DFT results

With transition-state theory on HSE06-D3(BJ)//r2SCAN+rVV10, we obtain for the reaction Ga(CH3)2* → GaCH3* + CH3* (decomposition of an adsorbed fragment; the group's CH3 moves to a surface Al atom that is three or more bonds from its site, and its Ga atom bonds to a surface N atom that is two bonds from its site) at two bonded surface atoms (Al-H and N-Ga(CH3)2) on otherwise clean AlN(10-10) (1.23 nm² cell) (remark: r2SCAN+rVV10 missed its lab check on barriers) a log k (base 10, s⁻¹), 1100 °C of 11.3, a log k (base 10, s⁻¹), 1350 °C of 11.4 and a log k (base 10, s⁻¹), 1600 °C of 11.5.
Calculations on the reaction F* + H* → HF(g) (recombinative desorption) at facing atoms of two dimer rows (Si-F and Ge-H) on otherwise hydrogen-terminated Si(001)-2×1 surface (2.36 nm² cell) with transition-state theory on r2SCAN+rVV10 (remark: this method missed its lab check on barriers; a state with two lone dangling bonds may have a lower, spin-polarized form; the products lie above the transition state) yield a log10 of the first-order rate constant for barrier crossing in 1/s at 400 °C of -8.6, a log10 of the first-order rate constant for barrier crossing in 1/s at 600 °C of -3.6, a log10 of the first-order rate constant for barrier crossing in 1/s at 800 °C of -0.4 and a log10 of the first-order rate constant for barrier crossing in 1/s at 1000 °C of 1.8.
With transition-state theory on r2SCAN+rVV10, we obtain for the reaction O-Mn(C5H5)* + NH3 → O-Mn(NH2)* + CpH (co-reactant's ligand exchange; following O-H* + MnCp2 → O-Mn(C5H5)* + CpH; the grafted Mn is bonded to one O and one OH of the surface) on SiO2(101) surface (α-cristobalite) bearing 4.9 OH/nm² as single silanols (1.63 nm² cell) (remark: this method missed its lab check on barriers; the products lie above the transition state; the reference surface isn't in its lowest form) a log₁₀ of the first-order rate constant for reaction from the adsorbed state, in s⁻¹, at 400 °C of 3.5.
With transition-state theory on ωB97M-V//r2SCAN+rVV10, we obtain for the ligand transfer F* + SiHCl(CH3)2 → Cl* + SiHF(CH3)2, which hands Cl to a top Y atom (originally bonded to 3 O and 3 F) on fluorinated bixbyite Y2O3(111), with 3.1 F per nm² (1.94 nm² cell) (remark: r2SCAN+rVV10 missed its lab check on barriers; the reagent may bind far more strongly at the surface's O) a log10 of the first-order rate constant in s⁻¹ for reaction of the adsorbed reactant at 150 °C of -0.6, a log10 of the first-order rate constant in s⁻¹ for reaction of the adsorbed reactant at 250 °C of 1.8 and a log10 of the first-order rate constant in s⁻¹ for reaction of the adsorbed reactant at 350 °C of 3.5.
With transition-state theory on ωB97M-V//r2SCAN+rVV10, we obtain for the etch step (*N)2(*NH)Si(NH2) + HF(g) + H2O(g) → (*N)2SiF(NH2)···*NH2 + H2O(g) (HF adding across the Si-N back bond (to *NH), with H2O as the proton's relay) on β-Si3N4(0001) with 6.0 NH2 and 6.0 NH per nm² (1.50 nm² cell) (remark: r2SCAN+rVV10 missed its lab check on barriers; a lower path may exist; the products lie above the transition state; this method's largest rise lies between other states) a log10 of the first-order rate constant in s⁻¹ for reaction of the adsorbed reactant at 25 °C of -11.9, a log10 of the first-order rate constant in s⁻¹ for reaction of the adsorbed reactant at 250 °C of -1.6 and a log10 of the first-order rate constant in s⁻¹ for reaction of the adsorbed reactant at 600 °C of 3.9.
With transition-state theory on r2SCAN+rVV10, we obtain for the reaction O-H* + O-Zn(OH)* → (O)2Zn* + H2O (condensation; following O-H* + ZnMe2 → O-ZnMe* + CH4 and then O-ZnMe* + H2O → O-Zn(OH)* + CH4; the grafted Zn is bonded to one O and one OH of the surface) on hydroxylated (0001) surface of wurtzite-type ZnO, bearing 5.6 bridging OH groups per square nanometre (1.08 nm² cell) (remark: not checked against measurements; may be largely strain; the polar slab has an unscreened field; the products lie above the transition state) a log k (base 10, s⁻¹), 100 °C of -3.5, a log k (base 10, s⁻¹), 200 °C of -0.2, a log k (base 10, s⁻¹), 300 °C of 2.0 and a log k (base 10, s⁻¹), 400 °C of 3.5.
Calculations on the etch step (*Ge)GeH2(OH) + HF(g) + H2O(g) → *GeH + GeH2F(OH)(g) + H2O(g) (HF breaking the last Ge-Ge back bond, with H2O as the proton's relay) on (111) surface of germanium with every outermost atom terminated by a single hydrogen atom (1.25 nm² cell) with transition-state theory on RPBE//r2SCAN+rVV10 (remark: r2SCAN+rVV10 missed its lab check on barriers) yield a base-10 logarithm of the first-order rate constant in s⁻¹ for reaction of the adsorbed reactant at 25 °C of -14.2, a base-10 logarithm of the first-order rate constant in s⁻¹ for reaction of the adsorbed reactant at 250 °C of -3.1 and a base-10 logarithm of the first-order rate constant in s⁻¹ for reaction of the adsorbed reactant at 600 °C of 2.8.
Calculations on the ligand transfer F* + Hacac → acac* + HF, which hands acac to a top Hf atom (originally bonded to 6 F) on HfF4(-111) (1.78 nm² cell) with transition-state theory on HSE06-D3(BJ)//r2SCAN+rVV10 (remark: r2SCAN+rVV10 missed its lab check on barriers) yield a log10 of the first-order rate constant in s⁻¹ for reaction of the adsorbed reactant at 150 °C of 2.2, a log10 of the first-order rate constant in s⁻¹ for reaction of the adsorbed reactant at 250 °C of 4.2 and a log10 of the first-order rate constant in s⁻¹ for reaction of the adsorbed reactant at 350 °C of 5.5.